{"formula": "BaGeS3", "sg": "P21/c", "case": "gap: HSE06, wavelength: 589, thickness: 500", "xc": "DFT-r2SCAN", "calculated E_P at the smallest direct gap [eV]": 0.04}
{"formula": "LaHo2S4", "sg": "Cmcm", "xc": "DFT-r2SCAN", "rigidity modulus [GPa]": 40, "modulus of elasticity [GPa]": 104}
{"formula": "La₃Mg₇Tl₄", "sg": "Immm", "case": "(123) surface plane", "xc": "DFT-r2SCAN", "specific surface energy [J/m^2]": 0.82}
{"formula": "ordered ScSb₀.₅P₀.₅", "sg": "P6₃/mmc", "xc": "DFT-HSE06", "calculated VBM–CBM gap [eV]": 0.00}
{"formula": "MnFe₂Co₃", "sg": "P4/mmm", "xc": "DFT-r2SCAN", "calculated VBM–CBM gap [eV]": 0.00}
{"formula": "tetragonal Y₂Ge₂O₇", "xc": "DFT-r2SCAN", "rigidity modulus [GPa]": 61, "modulus of elasticity [GPa]": 160.5}
{"formula": "NaMg₄P₃", "sg": "R3̄m", "case": "(0001) surface plane", "xc": "r2SCAN+rVV10", "ionization energy [eV]": 3.16}
{"formula": "TiNb₃C₄", "sg": "Cmmm", "case": "wavelength: 555, thickness: 200", "xc": "DFT-PBEsol", "b*": -1, "CIELAB chroma": 3, "solar absorptance of a flat surface [%]": 44, "luminous transmittance in daylight (200 nm film) [%]": 0.00, "width of the hyperbolic energy window [eV]": 0.00, "polarization-dependent reflectance difference (555 nm) [points]": 0}
{"formula": "CaPdIn", "sg": "P6̄2m", "xc": "r2SCAN+rVV10", "ΔH_f [eV/atom]": -0.74}
{"formula": "BiScO₄", "sg": "P2/c", "xc": "a photodiode's simulation (drift-diffusion, with HSE06's gap and AMSET on r2SCAN's bands)", "remark": "for evenly absorbed light, since the calculation absorbs none", "photodetector bandwidth [GHz]": 3.72, "saturation current density J_sat [A/cm²]": 1814.2}
{"formula": "byströmite (MgSb₂O₆)", "xc": "DFT-HSE06", "magnetic moment [μ_B/atom]": 0.00}
{"formula": "Zn₃BeTe₄", "sg": "P4̄3m", "xc": "r2SCAN+rVV10", "rigidity modulus [GPa]": 28, "modulus of elasticity [GPa]": 72}
{"formula": "Na4Ca2MgGe2N6", "sg": "C2/m", "case": "temperature: 300, mass of: Ge, mass: 28.1", "xc": "Boltzmann equation in r2SCAN, with Ge's mass set to 28.1", "average lattice thermal conductivity at 300 K (BTE, r2SCAN) with the atomic mass of one element changed [W/m·K]": 4.74, "largest eigenvalue of κ_lat (r2SCAN, phonon BTE, T = 300 K, one element's mass altered) [W/m·K]": 7.18, "minimum over directions of the lattice thermal conductivity κ_l at 300 K from r2SCAN Boltzmann transport with mass substitution on one element [W/m·K]": 3.41, "ratio of κ_ph along the most conductive direction to that along the least conductive at 300 K with one element assigned a different mass (Boltzmann transport, r²SCAN meta-GGA)": 2.11, "r2SCAN BTE isotope-pure κ_ph at T = 300 K, averaged over directions, with one element assigned a different mass [W/m·K]": 4.77, "mean phonon Γ/ω at 300 K (r2SCAN BTE, atomic mass of one species altered) [%]": 3.20}
{"formula": "MnCo₃Ge₂", "sg": "P3̄m1", "case": "(101̄4) surface plane", "xc": "DFT-r2SCAN", "specific surface energy [J/m^2]": 1.56}
{"formula": "CuCd₂BSe₄", "sg": "I4̄", "xc": "DFT-HSE06", "calculated E_g^dir [eV]": 1.58, "calculated E_g (with SOC) [eV]": 1.48, "crystal density [g/cm^3]": 5.71, "energy above the convex hull of competing phases [meV per atom]": 38}
{"formula": "BaPdGa", "sg": "Pnma", "xc": "DFT-r2SCAN", "width of the hyperbolic energy window [eV]": 0.00, "CIELAB chroma": 4, "CIE L*": 80, "CIE a*": -2, "b*": 4, "plasma energy (minimum over polarisation directions) [eV]": 2.31}